DFT results

TaSbO5 in C2/c, monoclinic by DFT (r2SCAN) → energy above hull 13 meV/atom, cohesive energy 5.79 eV/atom, density 7.46 g/cm³, formation energy with spin-orbit coupling -2.249 eV/atom
SrBiO2Br in Cmcm, orthorhombic by DFT (r2SCAN) → energy above hull 0.0 meV/atom, cohesive energy 4.36 eV/atom, density 6.38 g/cm³, formation energy with spin-orbit coupling -2.058 eV/atom
RbAlO2 in Fd-3m by DFT (r2SCAN) → energy above hull 22 meV/atom, cohesive energy 5.27 eV/atom, density 3.71 g/cm³
CaSiAs2 in I-42d, tetragonal by DFT (r2SCAN) → energy above hull 73 meV/atom, cohesive energy 3.82 eV/atom, density 3.75 g/cm³
CsYZnSe3 in Cmcm, orthorhombic by r2SCAN+rVV10 → energy above hull 0.0 meV/atom, cohesive energy 4.15 eV/atom, density 4.90 g/cm³; vs measured: density 4.864 g/cm³ (orthorhombic, 153 K, calculated from lattice parameters, X-ray)
ordered Mg0.5Cd0.5Se in R3m, rhombohedral by r2SCAN+rVV10 → energy above hull 15 meV/atom, cohesive energy 3.22 eV/atom, density 4.50 g/cm³
ordered Hg0.25Zn0.75Se in Pmn2_1, orthorhombic by r2SCAN+rVV10 → energy above hull 15 meV/atom, cohesive energy 2.74 eV/atom, density 6.19 g/cm³, formation energy with spin-orbit coupling -0.672 eV/atom
Li2RhF6 in P42/mnm by DFT (r2SCAN) → energy above hull 0.0 meV/atom, cohesive energy 3.97 eV/atom, density 3.99 g/cm³